Simulation summary

delafossite LuAgO2 (R-3m) by TM -> average volume per atom 15.7 Å^3/atom